Computed values

Task: estimate the transition-state theory on r²SCAN+rVV10 result for the reaction [CHO2]* + Hf(NMe2)4 → NMe2* + [CHO2]Hf(NMe2)3 (Hf(NMe2)4 = tetrakis(dimethylamido)hafnium) at a full inhibitor layer of HCOOH (bound by HCOOH + OH* → CHO2* + H2O; 4.1 per nm²), less one molecule per cell, on amorphous SiO2 with 4.1 OH per 100 Å² of surface (1.45 nm² cell, gas at 10 Pa) (remark: not checked against measurements; a higher saddle may lie on the way; one patch of a glass that a learned potential made; the slab has a lower form; with estimated vibrations).
Answer: log10 of the prefactor of the reaction from the adsorbed state in s⁻¹ (250 °C) 13.1 and log10 of the rate constant of the reaction from the adsorbed state in s⁻¹ (250 °C) 4.4

Task: estimate the transition-state theory on r²SCAN+rVV10 result for the reaction [C6H15O3Si]* + Ru(PhEt)(Et-chd) → [C6H15O3Si]Ru(PhEt)* + Et-chd (Ru(PhEt)(Et-chd) = (1-ethyl-1,4-cyclohexadiene)(ethylbenzene)ruthenium) at a full inhibitor layer of trimethoxy(propyl)silane (bound by Si(nPr)(OMe)3 → SiC6H15O3* + ½ H2; 1.9 per nm²), less one molecule per cell, on bare Ru(0001) (1.57 nm² cell, gas at 10 Pa) (remark: not checked against measurements; from a constrained structure, not a true saddle; the constraint may raise the top; with estimated vibrations).
Answer: log10 of the prefactor of the reaction from the adsorbed state in s⁻¹ (250 °C) 13.1 and log10 of the rate constant of the reaction from the adsorbed state in s⁻¹ (250 °C) -24.8

Q: What does transition-state theory on r²SCAN+rVV10 give for the reaction Hf(OtBu)4 → Hf(OtBu)3* + OtBu* (Hf(OtBu)4 = tetrakis(tert-butoxo)hafnium) at a full inhibitor layer of ethanol (bound by EtOH → C2H5O* + ½ H2; 6.7 per nm²) on bare W(110) slab (1.48 nm² cell, gas at 10 Pa) (remark: not checked against measurements; from a constrained structure, not a true saddle; with estimated vibrations)?
A: The log10 of the prefactor of the reaction from the adsorbed state in s⁻¹ (250 °C) is 9.8 and the log10 of the rate constant of the reaction from the adsorbed state in s⁻¹ (250 °C) is -56.2.

Q: What does transition-state theory on r²SCAN+rVV10 give for the reaction O-H* + HfCp2Me2 → O-Hf(C5H5)Me2* + CpH (HfCp2Me2 = bis(cyclopentadienyl)dimethylhafnium) on amorphous Ta2O5 with 4.7 OH per 100 Å² of surface (1.27 nm² cell, gas at 10 Pa) (remark: this method missed its lab check on sticking probabilities; one patch of a glass that a learned potential made; the slab has a lower form; with estimated vibrations)?
A: The log10 of the prefactor of the reaction from the adsorbed state in s⁻¹ (250 °C) is 12.5 and the log10 of the rate constant of the reaction from the adsorbed state in s⁻¹ (250 °C) is -0.7.

Task: estimate the transition-state theory on r²SCAN+rVV10 result for the reaction SiMe2(tBu)(NMe2) → SiMe2(tBu)* + NMe2* (with further changes of bonds; SiMe2(tBu)(NMe2) = (tert-butyl)(dimethylamino)dimethylsilane) on amorphous HfO2 with 6.7 OH per 100 Å² of surface (1.19 nm² cell, gas at 10 Pa) (remark: this method missed its lab check on sticking probabilities; a lower path may exist; one patch of a glass that a learned potential made; with estimated vibrations).
Answer: log10 of the prefactor of the reaction from the adsorbed state in s⁻¹ (250 °C) 11.0 and log10 of the rate constant of the reaction from the adsorbed state in s⁻¹ (250 °C) -9.2

Q: What does transition-state theory on r²SCAN+rVV10 give for the reaction O-H* + Si2H6 → O-SiH2(SiH3)* + H2 on amorphous Al2O3 with 7.2 OH per nm² (1.11 nm² cell, gas at 10 Pa) (remark: this method missed its lab check on sticking probabilities; includes a surface proton's move; one patch of a glass that a learned potential made; the slab has a lower form; with estimated vibrations)?
A: The log10 of the prefactor of the reaction from the adsorbed state in s⁻¹ (250 °C) is 11.0 and the log10 of the rate constant of the reaction from the adsorbed state in s⁻¹ (250 °C) is 2.2.

Task: estimate the transition-state theory on r²SCAN+rVV10 result for the reaction Ru(EtCp)(NC4H4) → Ru(EtCp)* + NC4H4* (Ru(EtCp)(NC4H4) = (ethylcyclopentadienyl)(pyrrolyl)ruthenium) on bare Cu(111) (0.88 nm² cell, gas at 10 Pa) (remark: this method missed its lab check on sticking probabilities; a lower, reacted state exists; crowded by its periodic images).
Answer: log10 of the prefactor of the reaction from the adsorbed state in s⁻¹ (250 °C) 13.5 and log10 of the rate constant of the reaction from the adsorbed state in s⁻¹ (250 °C) 0.8

Task: estimate the transition-state theory on r²SCAN+rVV10 result for the reaction [C2H3O2]* + Hf(NEtMe)4 → NEtMe* + [C2H3O2]Hf(NEtMe)3 (Hf(NEtMe)4 = tetrakis(ethylmethylamido)hafnium) at a full inhibitor layer of acetic acid (bound by AcOH + NH2* → C2H3O2* + NH3; 4.3 per nm²), less one molecule per cell, on NH2/NH-terminated amorphous Si3N4 (4.3 NH2/nm², 4.3 NH/nm²) (1.16 nm² cell, gas at 10 Pa) (remark: not checked against measurements; crowded by its periodic images; from a constrained structure, not a true saddle; its edge-sharing tetrahedra may be unusually reactive; one patch of a glass that a learned potential made; the slab has a lower form; with estimated vibrations).
Answer: log10 of the prefactor of the reaction from the adsorbed state in s⁻¹ (250 °C) 13.1 and log10 of the rate constant of the reaction from the adsorbed state in s⁻¹ (250 °C) -8.1

Task: estimate the transition-state theory on r²SCAN+rVV10 result for the reaction [CH3O3S]* + MoO2Cl2 → Cl* + [CH3O3S]MoO2Cl* at a full inhibitor layer of methanesulfonic acid (bound by MeSO3H → CH3SO3* + ½ H2; 5.9 per nm²) on bare Mo(110) slab (1.54 nm² cell, gas at 10 Pa) (remark: not checked against measurements; the top may be a constrained point on the way into the layer; with estimated vibrations).
Answer: log10 of the prefactor of the reaction from the adsorbed state in s⁻¹ (400 °C) 13.2 and log10 of the rate constant of the reaction from the adsorbed state in s⁻¹ (400 °C) -1.2

Task: estimate the transition-state theory on r²SCAN+rVV10 result for the reaction O-H* + MoO2Cl2 → O-MoO2Cl* + HCl at a full inhibitor layer of ethanol (bound by EtOH + OH* → C2H5O* + H2O; 4.1 per nm²), less one molecule per cell, on amorphous TiO2 with 4.1 OH per nm² (1.46 nm² cell, gas at 10 Pa) (remark: not checked against measurements; from a constrained structure, not a true saddle; one patch of a glass that a learned potential made; the products lie above the transition state; with estimated vibrations).
Answer: log10 of the prefactor of the reaction from the adsorbed state in s⁻¹ (400 °C) 13.2 and log10 of the rate constant of the reaction from the adsorbed state in s⁻¹ (400 °C) 4.3

Q: What does transition-state theory on r²SCAN+rVV10 give for the reaction Mo(NMe2)4 → Mo(NMe2)3* + NMe2* (Mo(NMe2)4 = tetrakis(dimethylamido)molybdenum) on bare TiN(100) (1.16 nm² cell, gas at 10 Pa) (remark: this method missed its lab check on sticking probabilities; a higher saddle may lie on the way; a structure isn't fully relaxed; crowded by its periodic images; the path was followed in a higher electronic state; with estimated vibrations)?
A: The log10 of the prefactor of the reaction from the adsorbed state in s⁻¹ (250 °C) is 11.7 and the log10 of the rate constant of the reaction from the adsorbed state in s⁻¹ (250 °C) is 3.1.

Q: What does transition-state theory on r²SCAN+rVV10 give for the reaction Ru(chd)(CO)3 → RuC9H8O3* (in which its C bonds to the surface's O; Ru(chd)(CO)3 = tricarbonyl(1,3-cyclohexadiene)ruthenium) on hydroxylated m-ZrO2(-111), bridging OH coverage 4.5 nm⁻² (1.33 nm² cell, gas at 10 Pa) (remark: this method missed its lab check on sticking probabilities; with estimated vibrations)?
A: The log10 of the prefactor of the reaction from the adsorbed state in s⁻¹ (250 °C) is 11.2 and the log10 of the rate constant of the reaction from the adsorbed state in s⁻¹ (250 °C) is 3.3.